HgMg3S4 (No. 215)
functional: r2SCAN+rVV10
binding energy of a hydrogen-like donor: 51.9 meV
orbital radius of a hydrogen-like donor: 16.7 Å
static permittivity that screens a point charge: 8.4

MgZn2Te3 (Cc)
functional: r2SCAN+rVV10
binding energy of a hydrogen-like donor: 24.5 meV
orbital radius of a hydrogen-like donor: 31.8 Å
static permittivity that screens a point charge: 9.2

Zn4MgO5 (No. 156)
functional: DFT (r2SCAN)
binding energy of a hydrogen-like donor: 63.8 meV
orbital radius of a hydrogen-like donor: 13.4 Å
static permittivity that screens a point charge: 8.3

SnAu2SrS4 (No. 23)
functional: DFT (r2SCAN)
binding energy of a hydrogen-like donor: 50.1 meV
orbital radius of a hydrogen-like donor: 12.0 Å
static permittivity that screens a point charge: 12.6

pyrite-type zinc diselenide
functional: DFT (r2SCAN)
binding energy of a hydrogen-like donor: 15.9 meV
orbital radius of a hydrogen-like donor: 21.5 Å
static permittivity that screens a point charge: 20.9

Cu2ZnGeS4 (Pc)
functional: DFT (r2SCAN)
binding energy of a hydrogen-like donor: 28.0 meV
orbital radius of a hydrogen-like donor: 26.0 Å
static permittivity that screens a point charge: 9.9

Al2AgLiSe4 (No. 82)
functional: DFT (r2SCAN)
binding energy of a hydrogen-like donor: 54.2 meV
orbital radius of a hydrogen-like donor: 17.4 Å
static permittivity that screens a point charge: 7.6

CdKGeAs2 (No. 2)
functional: DFT (r2SCAN)
binding energy of a hydrogen-like donor: 44.0 meV
orbital radius of a hydrogen-like donor: 11.8 Å
static permittivity that screens a point charge: 13.8

Mg5Se4S (R-3m)
functional: r2SCAN+rVV10
binding energy of a hydrogen-like donor: 20.7 meV
orbital radius of a hydrogen-like donor: 21.5 Å
static permittivity that screens a point charge: 16.0

Cd2OS (No. 122)
functional: DFT (r2SCAN)
binding energy of a hydrogen-like donor: 13.6 meV
orbital radius of a hydrogen-like donor: 48.5 Å
static permittivity that screens a point charge: 10.9

InGa3O6 (Cm)
functional: DFT (r2SCAN)
binding energy of a hydrogen-like donor: 24.1 meV
orbital radius of a hydrogen-like donor: 22.1 Å
static permittivity that screens a point charge: 13.5

Sn2ZnMgAs4 (No. 82)
functional: r2SCAN+rVV10
binding energy of a hydrogen-like donor: 3.9 meV
orbital radius of a hydrogen-like donor: 133.0 Å
static permittivity that screens a point charge: 13.8

Er2SrO4 (No. 62)
functional: DFT (r2SCAN)
binding energy of a hydrogen-like donor: 56.5 meV
orbital radius of a hydrogen-like donor: 7.3 Å
static permittivity that screens a point charge: 17.4

In2CuNaTe4 (No. 82)
functional: r2SCAN+rVV10
binding energy of a hydrogen-like donor: 11.8 meV
orbital radius of a hydrogen-like donor: 54.5 Å
static permittivity that screens a point charge: 11.1

Zn2CdMgTe4 (No. 121)
functional: r2SCAN+rVV10
binding energy of a hydrogen-like donor: 21.2 meV
orbital radius of a hydrogen-like donor: 35.4 Å
static permittivity that screens a point charge: 9.6

Sn2Hg3Ag4Se9 (No. 1)
functional: DFT (r2SCAN)
binding energy of a hydrogen-like donor: 5.0 meV
orbital radius of a hydrogen-like donor: 80.9 Å
static permittivity that screens a point charge: 17.9